Relaxed structures from a DFT study of the etch step *TiCl2 + *Cl → TiCl3(g) (the Ti is an adatom, and takes Cl from the terrace) on Ti(0001) with 3.4 Cl per nm² on its terrace

They can include metastable forms and reference structures, such as a clean host or a free molecule. Learned potentials proposed many of the starting structures, and made any amorphous part.

A slab (Cl6Ti65, net moment 8.9 μB), relaxed in r2SCAN+rVV10 with the first 32 atoms held:
71
Lattice="11.7103 0 0 -5.8552 10.1414 0 0 0 22.5" pbc="T T F"
Ti 0 1.69 6
Ti 2.928 1.69 6
Ti 5.855 1.69 6
Ti 8.783 1.69 6
Ti -1.464 4.226 6
Ti 1.464 4.226 6
Ti 4.391 4.226 6
Ti 7.319 4.226 6
Ti -2.928 6.761 6
Ti 0 6.761 6
Ti 2.928 6.761 6
Ti 5.855 6.761 6
Ti -4.391 9.296 6
Ti -1.464 9.296 6
Ti 1.464 9.296 6
Ti 4.391 9.296 6
Ti 1.464 0.845 8.313
Ti 4.391 0.845 8.313
Ti 7.319 0.845 8.313
Ti 10.246 0.845 8.313
Ti 0 3.381 8.313
Ti 2.928 3.381 8.313
Ti 5.855 3.381 8.313
Ti 8.783 3.381 8.313
Ti -1.464 5.916 8.313
Ti 1.464 5.916 8.313
Ti 4.391 5.916 8.313
Ti 7.319 5.916 8.313
Ti -2.928 8.451 8.313
Ti 0 8.451 8.313
Ti 2.928 8.451 8.313
Ti 5.855 8.451 8.313
Ti 2.964 1.509 10.616
Ti 1.304 4.321 10.628
Ti 4.542 4.294 10.593
Ti 8.791 1.71 10.684
Ti 0.053 6.801 10.747
Ti 1.485 9.272 10.678
Ti 5.766 1.717 10.81
Ti 0.115 1.768 10.761
Ti -1.475 4.14 10.809
Ti 7.32 4.18 10.806
Ti 2.905 6.631 10.792
Ti -2.939 6.762 10.755
Ti 5.807 6.838 10.795
Ti -4.494 9.305 10.777
Ti -1.403 9.321 10.788
Ti 4.409 9.284 10.821
Ti 2.936 3.382 12.434
Ti 7.351 0.81 12.816
Ti 10.253 0.941 12.903
Ti -1.436 5.92 12.874
Ti 7.267 5.927 12.95
Ti 2.862 8.397 12.928
Ti -2.948 8.531 12.92
Ti 1.567 0.941 12.979
Ti 8.747 3.302 12.985
Ti 4.372 5.764 12.988
Ti 0.064 8.482 12.97
Ti 0.13 3.399 13.087
Ti 5.7 3.35 13.091
Ti 1.431 5.807 13.103
Ti 5.864 8.453 13.126
Ti 4.305 0.906 13.242
Cl -2.891 5.098 14.731
Cl 0.015 0.255 14.783
Ti 2.974 3.394 14.763
Cl 4.205 7.465 14.794
Cl -1.462 9.045 14.846
Cl 5.036 2.298 15.334
Cl 0.902 4.522 15.298

A slab (Cl6Ti65, net moment 11.5 μB), relaxed in r2SCAN+rVV10 with the first 32 atoms held:
71
Lattice="11.7103 0 0 -5.8552 10.1414 0 0 0 22.5" pbc="T T F"
Ti 0 1.69 6
Ti 2.928 1.69 6
Ti 5.855 1.69 6
Ti 8.783 1.69 6
Ti -1.464 4.226 6
Ti 1.464 4.226 6
Ti 4.391 4.226 6
Ti 7.319 4.226 6
Ti -2.928 6.761 6
Ti 0 6.761 6
Ti 2.928 6.761 6
Ti 5.855 6.761 6
Ti -4.391 9.296 6
Ti -1.464 9.296 6
Ti 1.464 9.296 6
Ti 4.391 9.296 6
Ti 1.464 0.845 8.313
Ti 4.391 0.845 8.313
Ti 7.319 0.845 8.313
Ti 10.246 0.845 8.313
Ti 0 3.381 8.313
Ti 2.928 3.381 8.313
Ti 5.855 3.381 8.313
Ti 8.783 3.381 8.313
Ti -1.464 5.916 8.313
Ti 1.464 5.916 8.313
Ti 4.391 5.916 8.313
Ti 7.319 5.916 8.313
Ti -2.928 8.451 8.313
Ti 0 8.451 8.313
Ti 2.928 8.451 8.313
Ti 5.855 8.451 8.313
Ti 1.47 4.088 10.546
Ti 3.065 6.814 10.547
Ti 8.831 1.692 10.745
Ti 5.826 1.757 10.662
Ti -0.179 6.843 10.683
Ti 5.884 6.762 10.72
Ti 2.885 1.645 10.775
Ti -0.048 1.652 10.848
Ti 4.331 4.225 10.779
Ti 7.256 4.214 10.813
Ti -1.384 4.308 10.788
Ti -2.938 6.641 10.763
Ti 1.436 9.17 10.784
Ti -4.408 9.319 10.81
Ti -1.358 9.334 10.79
Ti 4.343 9.357 10.814
Ti 1.484 5.911 12.411
Ti 7.225 0.898 12.829
Ti -2.87 8.407 12.849
Ti 4.455 0.926 12.895
Ti 8.816 3.408 12.941
Ti 0.103 3.503 12.925
Ti 2.888 8.257 12.94
Ti 5.747 3.381 13.009
Ti 2.809 3.455 12.965
Ti 4.327 5.954 12.952
Ti 7.267 5.983 12.976
Ti 5.791 8.393 12.969
Ti 1.45 0.886 13.101
Ti 10.15 0.876 13.099
Ti -1.369 5.998 13.223
Ti 0.086 8.33 13.207
Ti 1.742 5.804 14.702
Cl 2.442 9.909 14.72
Cl -2.655 10.018 14.722
Cl 8.634 5.035 14.817
Cl 5.789 10.042 14.828
Cl 3.916 4.501 14.994
Cl -0.238 7.079 15.382

A slab (Cl6Ti65, net moment 8.6 μB), relaxed in r2SCAN+rVV10 with the first 32 atoms held:
71
Lattice="11.7103 0 0 -5.8552 10.1414 0 0 0 22.5" pbc="T T F"
Ti 0 1.69 6
Ti 2.928 1.69 6
Ti 5.855 1.69 6
Ti 8.783 1.69 6
Ti -1.464 4.226 6
Ti 1.464 4.226 6
Ti 4.391 4.226 6
Ti 7.319 4.226 6
Ti -2.928 6.761 6
Ti 0 6.761 6
Ti 2.928 6.761 6
Ti 5.855 6.761 6
Ti -4.391 9.296 6
Ti -1.464 9.296 6
Ti 1.464 9.296 6
Ti 4.391 9.296 6
Ti 1.464 0.845 8.313
Ti 4.391 0.845 8.313
Ti 7.319 0.845 8.313
Ti 10.246 0.845 8.313
Ti 0 3.381 8.313
Ti 2.928 3.381 8.313
Ti 5.855 3.381 8.313
Ti 8.783 3.381 8.313
Ti -1.464 5.916 8.313
Ti 1.464 5.916 8.313
Ti 4.391 5.916 8.313
Ti 7.319 5.916 8.313
Ti -2.928 8.451 8.313
Ti 0 8.451 8.313
Ti 2.928 8.451 8.313
Ti 5.855 8.451 8.313
Ti 1.476 4.053 10.589
Ti 3.09 6.826 10.611
Ti -0.162 6.868 10.645
Ti -0.095 1.741 10.742
Ti 5.819 1.668 10.746
Ti 8.826 1.711 10.737
Ti 7.328 4.214 10.698
Ti -2.929 6.695 10.729
Ti 3.002 1.681 10.777
Ti -1.371 4.336 10.797
Ti 4.322 4.275 10.776
Ti 5.845 6.719 10.789
Ti 1.473 9.156 10.78
Ti -4.43 9.279 10.754
Ti 4.354 9.386 10.796
Ti -1.396 9.353 10.858
Ti 1.447 5.92 12.432
Ti 7.353 0.831 12.848
Ti 1.42 0.924 12.85
Ti 5.876 3.406 12.858
Ti 8.794 3.438 12.922
Ti 7.327 5.896 12.916
Ti -2.963 8.395 12.887
Ti 0.094 3.492 12.995
Ti 2.845 3.487 13.045
Ti 2.929 8.297 13.043
Ti 5.774 8.42 12.998
Ti 10.255 0.847 13.096
Ti 4.385 0.917 13.107
Ti 4.286 5.879 13.103
Ti -1.379 6.029 13.117
Ti 0.083 8.366 13.167
Cl -3.182 10.047 14.726
Cl 6.059 0.12 14.817
Cl -1.457 2.715 14.798
Ti 1.504 5.827 14.755
Cl 4.358 9.227 14.9
Cl 3.574 4.678 15.255
Cl -0.562 6.911 15.347

A slab (Cl6Ti65, net moment 9.7 μB), relaxed in r2SCAN+rVV10 with the first 32 atoms held:
71
Lattice="11.7103 0 0 -5.8552 10.1414 0 0 0 22.5" pbc="T T F"
Ti 0 1.69 6
Ti 2.928 1.69 6
Ti 5.855 1.69 6
Ti 8.783 1.69 6
Ti -1.464 4.226 6
Ti 1.464 4.226 6
Ti 4.391 4.226 6
Ti 7.319 4.226 6
Ti -2.928 6.761 6
Ti 0 6.761 6
Ti 2.928 6.761 6
Ti 5.855 6.761 6
Ti -4.391 9.296 6
Ti -1.464 9.296 6
Ti 1.464 9.296 6
Ti 4.391 9.296 6
Ti 1.464 0.845 8.313
Ti 4.391 0.845 8.313
Ti 7.319 0.845 8.313
Ti 10.246 0.845 8.313
Ti 0 3.381 8.313
Ti 2.928 3.381 8.313
Ti 5.855 3.381 8.313
Ti 8.783 3.381 8.313
Ti -1.464 5.916 8.313
Ti 1.464 5.916 8.313
Ti 4.391 5.916 8.313
Ti 7.319 5.916 8.313
Ti -2.928 8.451 8.313
Ti 0 8.451 8.313
Ti 2.928 8.451 8.313
Ti 5.855 8.451 8.313
Ti 5.829 1.718 10.638
Ti 1.486 4.085 10.571
Ti 3.078 6.81 10.579
Ti 5.868 6.728 10.739
Ti -0.183 6.836 10.666
Ti -0.054 1.662 10.841
Ti 2.907 1.675 10.781
Ti 8.829 1.699 10.753
Ti 4.329 4.238 10.792
Ti 7.31 4.212 10.771
Ti -1.376 4.31 10.784
Ti -2.95 6.657 10.767
Ti 1.44 9.15 10.775
Ti -4.409 9.328 10.797
Ti -1.371 9.33 10.789
Ti 4.334 9.367 10.813
Ti 1.469 5.924 12.431
Ti 7.237 0.865 12.817
Ti 4.457 0.925 12.897
Ti 5.837 3.346 12.891
Ti 0.091 3.508 12.935
Ti -2.905 8.418 12.861
Ti 5.797 8.393 12.947
Ti 8.845 3.414 12.952
Ti 2.845 3.473 13.046
Ti 4.319 5.923 13.048
Ti 7.255 5.94 12.981
Ti 2.892 8.277 12.962
Ti 1.458 0.9 13.086
Ti 10.171 0.884 13.103
Ti -1.389 6.007 13.198
Ti 0.068 8.341 13.16
Ti 1.6 5.859 14.744
Cl -2.658 10.037 14.726
Cl 2.502 9.968 14.732
Cl 8.643 5.03 14.821
Cl 5.815 10.031 14.812
Cl 3.648 4.645 15.201
Cl -0.332 7.159 15.376

A slab (Cl3Ti64, net moment 4.3 μB), relaxed in r2SCAN+rVV10 with the first 32 atoms held:
67
Lattice="11.7103 0 0 -5.8552 10.1414 0 0 0 22.5" pbc="T T F"
Ti 0 1.69 6
Ti 2.928 1.69 6
Ti 5.855 1.69 6
Ti 8.783 1.69 6
Ti -1.464 4.226 6
Ti 1.464 4.226 6
Ti 4.391 4.226 6
Ti 7.319 4.226 6
Ti -2.928 6.761 6
Ti 0 6.761 6
Ti 2.928 6.761 6
Ti 5.855 6.761 6
Ti -4.391 9.296 6
Ti -1.464 9.296 6
Ti 1.464 9.296 6
Ti 4.391 9.296 6
Ti 1.464 0.845 8.313
Ti 4.391 0.845 8.313
Ti 7.319 0.845 8.313
Ti 10.246 0.845 8.313
Ti 0 3.381 8.313
Ti 2.928 3.381 8.313
Ti 5.855 3.381 8.313
Ti 8.783 3.381 8.313
Ti -1.464 5.916 8.313
Ti 1.464 5.916 8.313
Ti 4.391 5.916 8.313
Ti 7.319 5.916 8.313
Ti -2.928 8.451 8.313
Ti 0 8.451 8.313
Ti 2.928 8.451 8.313
Ti 5.855 8.451 8.313
Ti 5.855 1.723 10.692
Ti -1.471 4.234 10.73
Ti 1.469 4.236 10.732
Ti 4.397 4.214 10.749
Ti 7.316 4.21 10.75
Ti 0.001 6.732 10.749
Ti -2.915 6.759 10.749
Ti 2.917 6.759 10.75
Ti 5.855 6.757 10.725
Ti 0.002 1.612 10.824
Ti 2.879 1.681 10.784
Ti 8.835 1.681 10.784
Ti -4.368 9.298 10.829
Ti -1.462 9.303 10.759
Ti 1.463 9.302 10.759
Ti 4.368 9.298 10.828
Ti 4.462 0.904 12.921
Ti 7.25 0.906 12.92
Ti -0.001 3.383 12.899
Ti 2.925 3.415 12.928
Ti 5.856 3.396 12.944
Ti 8.787 3.415 12.931
Ti 4.396 5.923 12.925
Ti 7.315 5.921 12.923
Ti -0.001 8.403 12.898
Ti -1.465 5.893 12.951
Ti 1.467 5.898 12.954
Ti -2.868 8.384 12.996
Ti 2.869 8.386 12.996
Ti 5.855 8.383 12.978
Ti 1.499 0.855 13.115
Ti 10.214 0.855 13.113
Cl 5.856 10.017 14.841
Cl -2.636 10.081 14.792
Cl 2.639 10.083 14.792

A slab (Cl6Ti65, net moment 8.8 μB), relaxed in r2SCAN+rVV10 with the first 32 atoms held:
71
Lattice="11.7103 0 0 -5.8552 10.1414 0 0 0 22.5" pbc="T T F"
Ti 0 1.69 6
Ti 2.928 1.69 6
Ti 5.855 1.69 6
Ti 8.783 1.69 6
Ti -1.464 4.226 6
Ti 1.464 4.226 6
Ti 4.391 4.226 6
Ti 7.319 4.226 6
Ti -2.928 6.761 6
Ti 0 6.761 6
Ti 2.928 6.761 6
Ti 5.855 6.761 6
Ti -4.391 9.296 6
Ti -1.464 9.296 6
Ti 1.464 9.296 6
Ti 4.391 9.296 6
Ti 1.464 0.845 8.313
Ti 4.391 0.845 8.313
Ti 7.319 0.845 8.313
Ti 10.246 0.845 8.313
Ti 0 3.381 8.313
Ti 2.928 3.381 8.313
Ti 5.855 3.381 8.313
Ti 8.783 3.381 8.313
Ti -1.464 5.916 8.313
Ti 1.464 5.916 8.313
Ti 4.391 5.916 8.313
Ti 7.319 5.916 8.313
Ti -2.928 8.451 8.313
Ti 0 8.451 8.313
Ti 2.928 8.451 8.313
Ti 5.855 8.451 8.313
Ti 1.454 4.04 10.582
Ti -0.161 6.85 10.601
Ti 3.068 6.854 10.56
Ti 8.772 1.635 10.68
Ti 2.993 1.688 10.738
Ti 7.247 4.233 10.706
Ti -1.409 9.359 10.737
Ti -0.079 1.749 10.82
Ti 5.849 1.711 10.793
Ti -1.349 4.293 10.751
Ti 4.313 4.296 10.805
Ti -2.917 6.66 10.815
Ti 5.893 6.786 10.805
Ti 1.476 9.199 10.81
Ti -4.415 9.294 10.843
Ti 4.41 9.308 10.819
Ti 1.496 5.911 12.35
Ti 8.788 3.384 12.752
Ti 1.485 0.947 12.949
Ti -2.83 8.432 12.93
Ti 4.352 0.823 13.011
Ti 7.32 0.842 12.977
Ti 10.149 0.871 12.962
Ti 2.804 3.44 12.985
Ti 5.794 3.413 13.033
Ti 7.292 5.828 12.964
Ti 4.269 5.977 13.003
Ti 0 8.311 13.018
Ti 2.888 8.32 13.047
Ti 0.041 3.549 13.146
Ti -1.318 5.869 13.149
Ti 5.81 8.431 13.13
Ti 1.709 5.973 14.687
Cl -0.023 0.24 14.791
Cl 5.859 1.664 14.844
Cl -4.189 7.483 14.781
Cl 3.692 4.562 15.08
Cl 1.376 8.366 15.145
Cl -0.447 4.833 15.32

A slab (Cl6Ti65, net moment 8.6 μB), relaxed in r2SCAN+rVV10 with the first 32 atoms held:
71
Lattice="11.7103 0 0 -5.8552 10.1414 0 0 0 22.5" pbc="T T F"
Ti 0 1.69 6
Ti 2.928 1.69 6
Ti 5.855 1.69 6
Ti 8.783 1.69 6
Ti -1.464 4.226 6
Ti 1.464 4.226 6
Ti 4.391 4.226 6
Ti 7.319 4.226 6
Ti -2.928 6.761 6
Ti 0 6.761 6
Ti 2.928 6.761 6
Ti 5.855 6.761 6
Ti -4.391 9.296 6
Ti -1.464 9.296 6
Ti 1.464 9.296 6
Ti 4.391 9.296 6
Ti 1.464 0.845 8.313
Ti 4.391 0.845 8.313
Ti 7.319 0.845 8.313
Ti 10.246 0.845 8.313
Ti 0 3.381 8.313
Ti 2.928 3.381 8.313
Ti 5.855 3.381 8.313
Ti 8.783 3.381 8.313
Ti -1.464 5.916 8.313
Ti 1.464 5.916 8.313
Ti 4.391 5.916 8.313
Ti 7.319 5.916 8.313
Ti -2.928 8.451 8.313
Ti 0 8.451 8.313
Ti 2.928 8.451 8.313
Ti 5.855 8.451 8.313
Ti 1.471 4.046 10.609
Ti -0.177 6.838 10.578
Ti 3.076 6.836 10.562
Ti 5.89 1.629 10.739
Ti 7.316 4.238 10.66
Ti -1.469 9.326 10.744
Ti 8.761 1.634 10.771
Ti -0.091 1.727 10.791
Ti 3.008 1.749 10.755
Ti -1.372 4.289 10.786
Ti 4.289 4.298 10.766
Ti -2.939 6.688 10.811
Ti 5.837 6.732 10.841
Ti 1.458 9.192 10.796
Ti 4.437 9.343 10.799
Ti -4.381 9.267 10.857
Ti 1.459 5.978 12.349
Ti 5.828 3.371 12.792
Ti 4.384 0.832 12.923
Ti 1.494 0.95 12.925
Ti 8.76 3.386 12.898
Ti 0.1 3.52 13.043
Ti 7.316 5.798 12.951
Ti -0.012 8.346 12.999
Ti 2.943 8.318 12.955
Ti -2.82 8.393 13.002
Ti 7.312 0.745 13.059
Ti 10.197 0.869 13.06
Ti 2.882 3.465 13.127
Ti -1.307 5.919 13.108
Ti 4.225 5.891 13.127
Ti 5.83 8.428 13.102
Ti 1.383 6.181 14.684
Cl 0.084 0.169 14.803
Cl 8.686 1.823 14.849
Cl -4.251 7.418 14.799
Cl 1.513 8.623 15.038
Cl -0.498 4.667 15.213
Cl 3.355 4.752 15.284

A slab (Cl6Ti65, net moment 9.3 μB), relaxed in r2SCAN+rVV10 with the first 32 atoms held:
71
Lattice="11.7103 0 0 -5.8552 10.1414 0 0 0 22.5" pbc="T T F"
Ti 0 1.69 6
Ti 2.928 1.69 6
Ti 5.855 1.69 6
Ti 8.783 1.69 6
Ti -1.464 4.226 6
Ti 1.464 4.226 6
Ti 4.391 4.226 6
Ti 7.319 4.226 6
Ti -2.928 6.761 6
Ti 0 6.761 6
Ti 2.928 6.761 6
Ti 5.855 6.761 6
Ti -4.391 9.296 6
Ti -1.464 9.296 6
Ti 1.464 9.296 6
Ti 4.391 9.296 6
Ti 1.464 0.845 8.313
Ti 4.391 0.845 8.313
Ti 7.319 0.845 8.313
Ti 10.246 0.845 8.313
Ti 0 3.381 8.313
Ti 2.928 3.381 8.313
Ti 5.855 3.381 8.313
Ti 8.783 3.381 8.313
Ti -1.464 5.916 8.313
Ti 1.464 5.916 8.313
Ti 4.391 5.916 8.313
Ti 7.319 5.916 8.313
Ti -2.928 8.451 8.313
Ti 0 8.451 8.313
Ti 2.928 8.451 8.313
Ti 5.855 8.451 8.313
Ti 8.806 1.673 10.648
Ti 1.441 4.062 10.573
Ti -0.167 6.852 10.607
Ti 3.068 6.866 10.559
Ti 2.926 1.649 10.729
Ti 5.888 6.789 10.731
Ti -0.059 1.732 10.836
Ti 5.817 1.77 10.803
Ti 7.229 4.228 10.796
Ti -1.376 4.29 10.799
Ti 4.321 4.268 10.828
Ti -2.933 6.659 10.767
Ti 1.452 9.184 10.807
Ti -4.429 9.312 10.809
Ti 4.341 9.341 10.826
Ti -1.38 9.361 10.76
Ti 1.531 5.893 12.345
Ti 7.354 0.894 12.873
Ti 8.757 3.327 12.859
Ti -2.865 8.418 12.857
Ti 1.473 0.892 12.999
Ti 4.323 0.862 12.984
Ti 10.161 0.899 12.98
Ti 2.828 3.39 12.967
Ti 4.316 5.995 12.96
Ti 7.264 5.974 12.979
Ti 5.797 8.417 13.015
Ti 0.063 3.531 13.135
Ti -1.286 5.954 13.104
Ti 0.037 8.274 13.07
Ti 2.859 8.308 13.09
Ti 5.775 3.437 13.22
Ti 1.769 5.853 14.666
Cl 11.667 0.036 14.794
Cl 5.87 1.413 14.821
Cl 7.59 4.362 14.813
Cl 3.857 4.514 15.004
Cl 1.379 8.225 15.208
Cl -0.471 4.86 15.269
